| formula | symmetry | functional | calculated electronic band gap [eV] |
|---|---|---|---|
| VO(AsO4) | P21/c, No. 14 | HSE06 | 3.8 |